Crystal & Space group & Theory & Calculated band gap [eV] \\
\hline
Cs$_2$CuInI$_6$ & Fm$\bar{3}$m & BLYP & 0.00 \\
Rh3Te8 & R-3 & PW91 & 0.00 \\